crystal & system & functional & remark & reverse barrier (from the adsorbed products) [eV] \\
\hline
otherwise H-covered Si(110) & reaction SiH2CH3* + H* → SiH2* + CH4(g) (elimination from an adsorbed fragment; the group's CH3 leaves with the other site's H) at two bonded surface atoms (Si-SiH2CH3 and Si-H), 1.25 nm² cell & HSE06-D3(BJ)//r2SCAN+rVV10 & not checked against measurements; the path's product lies well above the lowest & 0.59 \\